Computed values

[HISS] hexagonal GaN, iron–indium complex (Fe_Ga–In_Ga), M_tot = 4 μ_B at q = +1, M_tot = 5 μ_B at q = 0 (remark: the carrier changes its orbital on the way; from an extrapolated curve; such barriers missed their lab check, and real ones can be far lower): classical hole-capture energy barrier from the crossing of the configuration-coordinate curves, initial charge 0 = 0.10 eV, Marcus hole-capture barrier, q = 0 = 0.10 eV
[HSE06] c-BN, carbon–carbon complex (C_N–C_N), charge -1, spin 1/2, about C2v symmetry, nucleus: B with 3 N at 1.56 to 1.59 Å and 1 C at 1.61 Å, 1.61 Å from the atom with the most spin, mean of 2 alike (remark: in a test radical the isotropic part was over 25% off the all-electron value): a_iso(¹¹B) = 41.2 MHz, A_dip(¹¹B) (A∥ = A_iso + 2A_dip) = 8.26 MHz
[PBEsol + Landauer transport] substitutional Mn (on Si) at the (113) twin interface in Strukturbericht C54 TiSi2, coverage of 2.79 solute atoms per nm², with c the longest axis and a the shortest (remark: the same calculation in r2SCAN missed its lab check on pure metals' clean boundaries; the solute changed the boundary's structure; may not be converged): solute contribution to the specific grain boundary resistance = 0.28 fΩ m², resistance–area product (RA) = 1.94 fΩ m², mean reflection coefficient for electrons = 53.8 %, specific Landauer conductance (per unit area) = 0.2771 ×10¹⁵ S/m²
[HSE06] oxygen vacancy near the interface of nitridation-treated SiO2 on the polar surfaces of 4H-SiC, in a-SiO2 at a distance of 2.0 Å from interface 1, where the 4H-SiC (0001) Si face meets nitrided SiO2, position coordinated to 2 Si (remark: one site in one model; the carrier is trapped on other atoms nearby; its rebonding leaves an atom further out short of a bond; this method missed its lab check): (+2/+1) charge transition level above the VBM of 4H-SiC = 1.34 eV, E_C − E(+2/+1) for 4H-SiC = 1.80 eV, trap energy E_T − E_V for the +2/+1 transition, with respect to the a-SiO2 valence band = 3.88 eV, (+2/+1) charge transition level below the CBM of amorphous SiO2 = 3.59 eV, (+1/0) charge transition level above the VBM of 4H-SiC = 2.23 eV, E_C − E(+1/0) for 4H-SiC = 0.90 eV
[r2SCAN] Re (P63/mmc), substitutional bismuth impurity (Bi_Re): partial charge on bismuth from Bader analysis = 0.12 e, Bi site moment, m(Bi) = 0 μB, relaxation volume = 7.4 Å3, d_min(Bi-Re) = 2.82 angstrom
[PBEsol ΔSCF on r²SCAN+rVV10 geometries] bare MgO(100), C atom (bonded to 2 C and F, and to Mg of the surface) of intact adsorbed hexafluorobutadiene, coverage 0.71 per nm² (remark: its lab check passed, but had no case like this; at best metastable, as a reacted form is lower): C 1s BE (vs. E_vac of the adsorbate-free surface, one-point calibration to experiment) = 290.25 eV
[r2SCAN] IrAl (Pm-3m), vacancy-mediated migration of tungsten, on the Ir sublattice, in a pair with one Ir vacancy (remark: this method missed its lab check; the ideal crystal is unstable in this method; may not be converged with the cell's size; a structure wasn't relaxed in its final electronic state; an upper bound): activation energy of diffusion at a fixed vacancy concentration = 5.38 eV
[ωB97M-V//ωB97X-D3(BJ)] gas-phase conversion of GeH4 to GeH3SCH3 via protonolysis by CH3SH with release of H2 (remark: this method missed its lab check on activation energies): H(TS) − H(separated reactants) at 298 K on the singlet (S = 0) surface = 217.1 kJ/mol